{"compound": "NH3* → NH2* + H* on Mo(321) already carrying 9.0 × 10¹⁴ CO/cm²", "system": "1.11 nm² cell", "method": "optB88-vdW//rev-vdW-DF2", "remark": "the same calculation in rev-vdW-DF2 missed its lab check on clean surfaces' barriers; the layer has a lower arrangement that the search missed; the search may have missed a lower arrangement of the layer", "activation barrier from the adsorbed reactant [eV]": 1.24, "energy of the transition state less that on the clean surface, both relative to the gas [eV]": 0.40}